Calculations on gaseous OsO2 (name: osmium dioxide) with binary-encounter-Bethe (BEB) theory on Hartree-Fock orbitals with an ωB97M-V threshold (remark: not checked against measurements; Hartree-Fock's electronic state may differ from DFT's) yield a total electron-impact ionization cross section at 12 eV of 0.0952 Å², a total electron-impact ionization cross section at 15 eV of 0.578 Å², a total electron-impact ionization cross section at 20 eV of 1.91 Å², a total electron-impact ionization cross section at 30 eV of 4.12 Å², a total electron-impact ionization cross section at 50 eV of 6.13 Å² and a total electron-impact ionization cross section at 70 eV of 6.78 Å².

Calculations on gaseous CaBr2 (name: calcium dibromide) with binary-encounter-Bethe (BEB) theory on Hartree-Fock orbitals with an ωB97M-V threshold (remark: not checked against measurements) yield a total electron-impact ionization cross section at 12 eV of 1.20 Å², a total electron-impact ionization cross section at 15 eV of 3.86 Å², a total electron-impact ionization cross section at 20 eV of 7.12 Å², a total electron-impact ionization cross section at 30 eV of 10.4 Å², a total electron-impact ionization cross section at 50 eV of 12.2 Å² and a total electron-impact ionization cross section at 70 eV of 11.9 Å².

With binary-encounter-Bethe (BEB) theory on Hartree-Fock orbitals with an ωB97M-V threshold, we obtain for gaseous SiF3(O2CH) (name: trifluoro(formato)silane) (remark: not checked against measurements) a total electron-impact ionization cross section at 12 eV of 0.00167 Å², a total electron-impact ionization cross section at 15 eV of 0.193 Å², a total electron-impact ionization cross section at 20 eV of 0.883 Å², a total electron-impact ionization cross section at 30 eV of 3.54 Å², a total electron-impact ionization cross section at 50 eV of 6.68 Å² and a total electron-impact ionization cross section at 70 eV of 8.05 Å².

With binary-encounter-Bethe (BEB) theory on Hartree-Fock orbitals with an ωB97M-V threshold, we obtain for gaseous BCl2(OSiH3) (name: dichloro(siloxy)borane) (remark: not checked against measurements) a total electron-impact ionization cross section at 12 eV of 0.0481 Å², a total electron-impact ionization cross section at 15 eV of 1.04 Å², a total electron-impact ionization cross section at 20 eV of 3.84 Å², a total electron-impact ionization cross section at 30 eV of 8.07 Å², a total electron-impact ionization cross section at 50 eV of 11.6 Å² and a total electron-impact ionization cross section at 70 eV of 12.3 Å².

With binary-encounter-Bethe (BEB) theory on Hartree-Fock orbitals with an ωB97M-V threshold, we obtain for gaseous InCl3(OMe2) (name: trichloro(dimethyl ether)indium) (remark: not checked against measurements) a total electron-impact ionization cross section at 12 eV of 0.283 Å², a total electron-impact ionization cross section at 15 eV of 2.37 Å², a total electron-impact ionization cross section at 20 eV of 6.64 Å², a total electron-impact ionization cross section at 30 eV of 12.7 Å², a total electron-impact ionization cross section at 50 eV of 18.1 Å² and a total electron-impact ionization cross section at 70 eV of 19.4 Å².

With binary-encounter-Bethe (BEB) theory on Hartree-Fock orbitals with an ωB97M-V threshold, we obtain for gaseous CrO2Br2 (name: dibromodioxochromium) (remark: not checked against measurements; its ionization threshold is unsure; Hartree-Fock's electronic state may differ from DFT's) a total electron-impact ionization cross section at 12 eV of 0.141 Å², a total electron-impact ionization cross section at 15 eV of 1.31 Å², a total electron-impact ionization cross section at 20 eV of 4.01 Å², a total electron-impact ionization cross section at 30 eV of 7.86 Å², a total electron-impact ionization cross section at 50 eV of 11.1 Å² and a total electron-impact ionization cross section at 70 eV of 11.9 Å².

Calculations on gaseous Ti(CF3)(OMe)3 (name: trimethoxo(trifluoromethyl)titanium) with binary-encounter-Bethe (BEB) theory on Hartree-Fock orbitals with an ωB97M-V threshold (remark: not checked against measurements; Hartree-Fock's electronic state may differ from DFT's) yield a total electron-impact ionization cross section at 12 eV of 0.152 Å², a total electron-impact ionization cross section at 15 eV of 1.09 Å², a total electron-impact ionization cross section at 20 eV of 3.91 Å², a total electron-impact ionization cross section at 30 eV of 10.0 Å², a total electron-impact ionization cross section at 50 eV of 16.3 Å² and a total electron-impact ionization cross section at 70 eV of 18.6 Å².

Calculations on gaseous HOCl (name: hypochlorous acid) with binary-encounter-Bethe (BEB) theory on Hartree-Fock orbitals with an ωB97M-V threshold (remark: not checked against measurements) yield a total electron-impact ionization cross section at 12 eV of 0.0726 Å², a total electron-impact ionization cross section at 15 eV of 0.530 Å², a total electron-impact ionization cross section at 20 eV of 1.47 Å², a total electron-impact ionization cross section at 30 eV of 3.03 Å², a total electron-impact ionization cross section at 50 eV of 4.47 Å² and a total electron-impact ionization cross section at 70 eV of 4.88 Å².